DFT results

compound & theory & result \\
\hline
SiHBr3 on the Mo/Si-terminated (110) surface of tetragonal MoSi2 & rev-vdW-DF2 & zero-point energy change on adsorption -0.01 eV; net Bader charge on the adsorbate -0.77 e; work function change on adsorption (one adsorbate per 1.25 nm²) 0.27 eV; highest harmonic wavenumber of the adsorbate 2089 cm-1 \\
cyclo[CH(SiCl3)CHCHCHCH] adsorbed on Si-terminated C49-TiSi2(021) (axes a < c < b) & rev-vdW-DF2 & zero-point energy change on adsorption 0.03 eV; net Bader charge on the adsorbate -1.10 e; work function change on adsorption (one adsorbate per 1.36 nm²) -0.17 eV; highest harmonic wavenumber of the adsorbate 3112 cm-1 \\